First-principles data

When C on O's site next to Mg on Ga's site in β-Ga2O3 in C2/m (charge 0, spin 1/2, on the O site with 3 Ga at a mean 1.91 Å and the Ga site with 6 O at a mean 2.00 Å, about C1 symmetry, nucleus: Mg with 5 O at 1.98 to 2.10 Å, part of the defect, 2.74 Å from the atom with the most spin) is calculated with HSE06 hybrid DFT, the e²qQ/h for ²⁵Mg is 13.4 MHz, the η is 0.31, the Voronoi spin population of the atom is 0.031 electrons, the spin-up minus spin-down s occupation in the atom's PAW sphere is 0.002 electrons, the p contribution to the site's PAW-sphere spin magnetisation is 0.003 electrons and the d-projected spin magnetization within the atom's PAW sphere is 0.001 electrons.

When the band of the antisymmetric C-H stretch of CH3 bonded to N (one mode per cell) at the reacting site after the step N-Hf(NH2)(NEtMe)2* + NH3 → N-Hf(NH2)2(NEtMe)* + HNEtMe (earlier: Hf(NEtMe)4 binds at N-H and loses NEtMe as HNEtMe, then NH3 replaces the grafted group's NEtMe with NH2, releasing HNEtMe) on β-Si₃N₄(0001) surface terminated with 6.0 NH₂ and 6.0 NH per nm² (A_cell = 1.5 nm²) is calculated with r2SCAN+rVV10 (remark: the product may have lower forms), the avg. bond length (stretching bonds) is 1.093 Å and the longitudinal Cartesian force constant between the bonded atoms is 29.5 eV/Å².

When a Ga atom (neighbours O at 1.91, 1.94, 1.95 and 2.01 Å; H at 1.65 Å; nearest metal In at 2.87 Å; 1.65 Å from the defect) at an O vacancy with one H 2.0 Å away (charge -1; as H on metal; the missing O was bonded to 1 In and 2 Ga; the metals nearest to the vacant site are In at 1.5 Å, Ga at 2.0 Å, Ga at 2.6 Å, Zn at 3.3 Å and Ga at 3.4 Å) in amorphous In-Ga-Zn-O (In:Ga:Zn = 2:3:1) is calculated with HSE06 on r2SCAN geometries (remark: such values missed their lab check; a learned potential made the glass; it may ionize in a larger cell; metals trap two of the electrons, and in HSE06 such forms are almost never as stable as charge +1), the quadrupole interaction constant C_Q of the ⁷¹Ga nucleus is -12.9 MHz and the quadrupole asymmetry parameter η is 0.87.

We ran r2SCAN meta-GGA on Pd2Al3 in P-3m1 (D513 structure, in tension along [10-10], other stresses relaxed) and found that its ε_trans (⊥ load, ⊥ [1̄21̄0]) at ε_axial = +1% is -0.2 %, its ε_trans (⊥ load, ⊥ [1̄21̄0]) at ε_axial = +2.5% is -0.4 %, its ε_trans (⊥ load, ⊥ [1̄21̄0]) at ε_axial = +5% is -0.8 %, its ε_trans (⊥ load, ⊥ [1̄21̄0]) at ε_axial = +7.5% is -1.0 %, its ε_trans (⊥ load, ⊥ [1̄21̄0]) at ε_axial = +10% is -1.2 % and its ε_trans (⊥ load, ⊥ [1̄21̄0]) at ε_axial = +12.5% is -1.4 %.

When the decomposition of surface-bound CH₂CHCH(CH₂)O to surface-bound CH₂CHCHCH₂ and oxygen adatom on Ir(100) is calculated with RPBE//rev-vdW-DF2 (remark: not checked against measurements), the reaction energy with each species adsorbed separately is -0.67 eV.

When Na on Ta's site in amorphous Ta39Al14N47 (mean over sites) is calculated with r2SCAN meta-GGA (remark: not checked against measurements; a learned potential made the glass), the substitutional formation energy referenced to bulk Na and bulk Ta is 1.29 eV.

When an ordered monolayer of the carboxylic acid C7HF5O2 (R-COOH → RCOO* + ½ H2, R = pentafluorophenyl) on bare Co(0001) is calculated with r2SCAN+rVV10 on rev-vdW-DF2 geometries (remark: this kind of calculation missed its lab check), the coverage Γ of lowest E per molecule (tested at 2.72, 3.17 and 3.81) is 3.81 molecules/nm².

We ran r2SCAN meta-GGA on one Si atom replacing C in the vicinity of the SiO₂/4H-SiC(112̄0) interface (4H-SiC side of interface 1, depth 6.8 Å, site with 4 Si neighbors) (remark: one site in one model; the same calculation in HSE06 missed its lab check) and found that its defect level (+1/0) above E_V of 4H-SiC is 0.04 eV.